## InGaZnO4 quenched into the amorphous state at 3 K ps⁻¹, Zn atom (bonded to 4 O; 3.66 Å from the defect) at interstitial H (charge -1; as a hydroxyl; nearest metals Ga at 2.6 Å, Ga at 2.6 Å, Zn at 3.1 Å, Zn at 3.1 Å and Zn at 3.2 Å)
HSE06 on r2SCAN geometries results
remark: such values missed their lab check; a learned potential made the glass; metals trap two of the electrons, and in HSE06 such forms are almost never as stable as charge +1; includes a lasting rearrangement of the glass
quadrupole coupling C_Q of ⁶⁷Zn: 9.2 MHz

## hydroxylated monoclinic ZrO2(-111), with 4.5 bridging OH per nm², surface Zr atom (bonded to 6 O, and to N of the adsorbate; 1.5 Å below the adsorbate-free surface's top heavy atom) beside the adsorbed product of the step O-Zr(NMe2)3* + H2O → O-Zr(NMe2)2(OH)* + HNMe2 (earlier: Zr(NMe2)4 binds at O-H and loses NMe2 as HNMe2), coverage 0.75 per nm²
r2SCAN on r2SCAN+rVV10 geometries results
remark: the product may have lower forms
Bader charge of Zr (ground state): 2.65 e
Bader charge of Zr (with the core hole, counting its charge): 2.68 e

## aqueous HCl + Nb(O)(OH)2(NHNb(O)(OH)2) reaction that gives Nb(O)(OH)2(NH2) + Nb(O)Cl(OH)2, undissociated molecules at 1 mol/L in pure water, no explicit solvent
DLPNO-CCSD(T)/CBS//B3LYP-D4 plus ωB97M-V/SMD solvation results
remark: checked against only a few measurements
Gibbs energy of reaction at 25 °C: -98.7 kJ/mol

## bare TiN(100), reaction RuO4 → RuO3* + O* at a full inhibitor layer of HCOOH (bound by HCOOH → CHO2* + ½ H2; 5.6 per nm²), 1.78 nm² cell
r2SCAN+rVV10 results
remark: its electronic state is in doubt
Bader charge of the reacting Ti atom at the transition state: 2.10 e
Bader charge of the reacting Ru atom at the transition state: 1.91 e
Bader charge of the reacting O atom at the transition state: -0.99 e

## WO3 (tungsten trioxide) [#14], Ge_W, with the pure elements as reservoirs
r2SCAN with HSE06 band edges results
remark: not checked against measurements
formation energy with Fermi level in mid gap: 6.02 eV
most stable charge with Fermi level in mid gap: -2 e

## Ge (germanium), (F_i–B_Ge) defect complex, in its lowest form at each charge
HSE06 hybrid DFT results
relaxation volume (charge 0): -2.5 Å³
slope of the formation energy with tensile biaxial strain in the (001) plane (charge 0): 15 meV/%
slope of the formation energy with tensile strain under uniaxial stress along [110] (charge 0, minimum over orientations): -38 meV/%
slope of the formation energy with tensile strain under uniaxial stress along [110] (charge 0, maximum over orientations): 52 meV/%

## metathesis reaction SiH2I2 + SiH3N(CH3)2 → SiHI2N(CH3)2 + SiH4 in the gas phase
CCSD(T)//ωB97X-D3(BJ) results
remark: not checked against measurements
reaction enthalpy at 298 K: -31.8 kJ/mol

## gas-phase dissociative electron attachment e⁻ + GaMe3(NHMe2) → GaMe2(NHMe2)⁻ (as loosely held pieces) + CH3
r2SCAN-D4//ωB97X-D3(BJ) results
remark: not checked against measurements
thermochemical threshold energy at 0 K: 2.64 eV

## bare RuAl (110) substrate, surface Al atom (bonded to 6 Ru and 2 Al, and to W of the adsorbate; 0.3 Å below the adsorbate-free surface's top heavy atom) beside intact adsorbed WCl5, coverage 1.00 per nm²
PBEsol ΔSCF on r2SCAN+rVV10 geometries results
remark: its lab check passed, but had no case like this; at best metastable, as a reacted form is lower
core-level Al 2p3/2 binding-energy shift (relative to the substrate's own line): -0.29 eV

## 2×1 reconstruction of the clean Ge(001) surface, reaction BH3(g) → BH2* + H* (dissociative adsorption; BH2 goes to the Ge atom and H to the Si atom) at the two atoms of one dimer (bare Ge and bare Si), 2.56 nm² cell
RPBE//r2SCAN+rVV10 results
remark: not checked against measurements
adsorption energy before reaction (negative if bound): -1.19 eV

## formation of solid ruthenium from RuF5(g) and 5/6 (CH3)3CNH2(g) with evolution of 5/6 CH3CCH(g), 5/6 HCN(g) and 5 HF(g)
ωB97M-V with measured sublimation enthalpies results
remark: this method missed its lab check
reaction enthalpy at 298 K: -1.82 eV

## gaseous ZrCl3(OAc)⁺, doublet, cation of: (acetato)trichlorozirconium
ωB97X-D3(BJ) results
Hirshfeld charge on the Zr atom: 0.84 e
least positive Hirshfeld charge on one Cl atom: -0.06 e
most positive Hirshfeld charge on one Cl atom: 0.08 e
Hirshfeld charge on the acetato ligand: 0.06 e
Hirshfeld spin population on the Zr atom: 0.00
lowest Hirshfeld spin population on one Cl atom: 0.00

## Si40C44H60 model of a-SiC:H at 42 at% H, reaction Si-C + HF → Si-F + H-C of one molecule with one Si-C bond, lowest found in a search over such bonds
r2SCAN+rVV10 results
remark: barely checked against measurements; the glass is a bond-switching model; probably about 0.2 eV too low, to judge by coupled cluster on molecules
transition-state energy (relative to the free gas and the empty glass): 0.51 eV

## gas-phase dissociative ionization e⁻ + SiMeCl3 → SiMeCl2 + Cl⁺ + 2 e⁻
PBE0-D3(BJ)//ωB97X-D3(BJ) results
remark: not checked against measurements
thermochemical threshold energy at 0 K: 17.66 eV

## the reaction AlH3(N(CH3)3)* → AlH2(N(CH3)3)* + H* on Al-terminated θ-CuAl2(001) precovered with 15.7 Al per nm², 1.46 nm² cell
r2SCAN+rVV10//rev-vdW-DF2 results
remark: the same calculation in rev-vdW-DF2 missed its lab check on clean surfaces' barriers
activation barrier from the adsorbed reactant: 0.13 eV
energy of the transition state relative to the gas-phase reactant: -1.21 eV
energy of the transition state less that on the clean surface, both relative to the gas: 0.15 eV

## O-deficient, Ca-doped monoclinic ZrO2 (P21/c), 3.12% of cation sites holding Ca and 1.56% of O sites empty for charge neutrality, clamped to the polar phase's (111) plane at +1% biaxial strain, in its own lowest orientation, one quasi-random Zr31CaO63 cell
r2SCAN+rVV10 results
mean Born effective charge of Ca: 2.61 e
mean Born effective charge of Zr: 5.29 e
mean Born effective charge of O: -2.64 e

## gas-phase reaction SnCl3(OMe) → SnCl2(OMe) + Cl
ωB97M-V//PBE0-D3(BJ) results
bond dissociation enthalpy at 298 K: 352.6 kJ/mol
Gibbs energy of reaction at 298 K and 1 bar: 310 kJ/mol
Gibbs energy of reaction at 500 K and 1 bar: 280 kJ/mol
Gibbs energy of reaction at 700 K and 1 bar: 251 kJ/mol

## polar orthorhombic (Pca21) Hf0.5Zr0.5O2 with Sc on 12.5% of the cation sites and compensating vacancies on 3.12% of the O sites, (111) film at 0% biaxial strain, one quasi-random Hf14Zr14Sc4O62 cell, single domain, axis 1 the long one and 3 along the polarization as counted from fluorite
DFT-LDA results
remark: not checked against measurements; the polar phase is strongly distorted; functionals disagree widely
piezoelectric constant d33,f of a clamped film (along its normal): 1.85 pm/V

## bare α-Al2O3(0001), ordered monolayer of the thiol C11H25NS (R-SH → RS* + H*, R = 11-aminoundecyl, H* on a surface anion), 5.11 molecules per nm², 1 per cell
rev-vdW-DF2 results
remark: this kind of calculation missed its lab check; such tilts were far too large
tilt of the tails from the surface normal: 31 degrees

## CH4 on an a-SiO2 slab with surface densities of 2.1 trimethylsiloxy and 2.1 OH per nm², coverage 0.69 per nm², intact
rev-vdW-DF2//r2SCAN+rVV10 results
remark: not checked against measurements; one small patch, and a learned potential made the glass; the surface is metastable, as it has a lower form
adsorption energy (negative if bound): -0.19 eV

## Mo(OH)Cl4(ads) → MoOCl4(ads) + H(ads) on the Mo(110) surface
r2SCAN+rVV10//rev-vdW-DF2 results
remark: the same calculation in rev-vdW-DF2 missed its lab check; further bonds break past the saddle
activation barrier from the adsorbed reactant: 0.94 eV

## a free-standing (101) film of 6 cation layers cut from tetragonal (P42/nmc) HfO2, indexed on a 3.6 × 3.6 × 5.2 Å cell, bare, doped with 1 Ba for Hf and 1 O vacancy per 45 Å² cell, dopants in the second cation layer
r2SCAN+rVV10 results
remark: this method missed its lab check; the doped film is only metastable; includes the doped film's leaving its phase with the dopants in the middle
segregation energy from the film's middle (negative if favorable): -0.047 eV per Ba

## the aqueous oxidation of the Si-As bond of Si(OH)3-AsH2 (a cluster model of arsenic-doped silicon) by peracetic acid, 3 further explicit waters, etchant at 1 mol/L, multistep oxidation
r2SCAN-D4/SMD//B3LYP-D4 results
remark: this method missed its lab check
Gibbs energy of the product complex relative to the separated reactants (25 °C): -376.2 kJ/mol

## monoclinic hafnium oxide, (N_i–Si_Hf) defect complex, in its lowest form at each charge
HSE06 hybrid DFT results
remark: a charge isn't stable at this strain; not checked against measurements
change in formation energy at +2% biaxial strain in the (001) plane (charge +1, Fermi level at the valence band top): -6 meV

## interstitial H in a stack of monoclinic HfO2(010) between Mo(110) electrodes with 5.6 more O per nm², 1.6 Å from the electrode's outer plane at interface 1, 9.4×10¹³ per cm²
HSE06 hybrid DFT results
remark: one site in one model; not checked against measurements
formation energy at the electrode's Fermi level (against H2 molecules): -0.59 eV

## β-Si3N4(0001) with 6.0 NH2/nm² and 6.0 NH/nm², band of the bend of NH bonded to two Si (the highest in wavenumber of 4 such; one mode per cell) at the reacting site after the step N-HfCl3* + NH3 → N-HfCl2(NH2)* + HCl (earlier: HfCl4 binds at N-H and loses Cl as HCl), 1.5 nm² cell
r2SCAN+rVV10 results
remark: not checked against measurements; the product may have lower forms
infrared intensity (per cell, field normal to the surface): 0.0 km/mol

## the gas-phase ion-pair formation e⁻ + AlH(OH) → Al(OH)⁺ + H⁻ + e⁻
PBE0-D3(BJ)//ωB97X-D3(BJ) results
remark: not checked against measurements
thermochemical threshold energy at 0 K: 9.82 eV

## amorphous AlF3, ligand transfer F* + Hhfac → hfac* + HF, which hands hfac to a top Al atom (originally bonded to 5 F), 1.39 nm² cell
rev-vdW-DF2//r2SCAN+rVV10 results
remark: r2SCAN+rVV10 missed its lab check on barriers; a higher saddle may lie on the way; a lower path may exist; one site of one small amorphous model; the barrier may be largely the molecule's release from another site; the product has a lower form
overall barrier (largest rise from any state to a later one, desorption included): 2.01 eV

## gaseous SiFI, name: fluoroiodosilylene
binary-encounter-Bethe (BEB) theory on Hartree-Fock orbitals with an ωB97M-V threshold results
remark: not checked against measurements
total electron-impact ionization cross section at 10 eV: 0.0805 Å²
total electron-impact ionization cross section at 12 eV: 0.982 Å²
total electron-impact ionization cross section at 15 eV: 2.54 Å²
total electron-impact ionization cross section at 20 eV: 4.69 Å²
total electron-impact ionization cross section at 30 eV: 7.31 Å²
total electron-impact ionization cross section at 50 eV: 8.96 Å²

## gas-phase dissociative electron attachment e⁻ + InH2(tBu) → InH(tBu)⁻ + H
r2SCAN-D4//ωB97X-D3(BJ) results
remark: not checked against measurements
thermochemical threshold energy at 0 K: 1.47 eV

## O⁻ formation from gaseous SiO(OH)2 by electron-induced ion-pair dissociation, leaving Si(OH)2⁺
ωB97M-V//ωB97X-D3(BJ) results
remark: not checked against measurements
thermochemical threshold energy at 0 K: 13.27 eV

## dissociative attachment of a free electron to MoSF4 (gas phase, products MoF4⁻ and S)
ωB97M-V//ωB97X-D3(BJ) results
remark: not checked against measurements; unsure, as CCSD(T) disagrees
thermochemical threshold energy at 0 K: 0.98 eV